Q: What does HSE06 on r2SCAN+rVV10 geometries give for Ba+Mo co-substituted ZrO2 with the tetragonal P42/nmc structure (cation-site fractions: 6.25% Ba, 6.25% Mo) (cell and ions relaxed to zero stress, single Zr28Ba2Mo2O64 SQS cell) (remark: the same calculation in r2SCAN+rVV10 missed its lab check; the monoclinic phase is strongly distorted)?
A: The energy relative to the m-phase is 10.2 meV per formula unit.